Simulation summary

Zr5Hg2Tl2C2N2 (P-3m1) by r2SCAN → heat of formation -0.98 eV per atom
BaCa4Pt2In (C2/m) by r2SCAN → heat of formation -0.74 eV per atom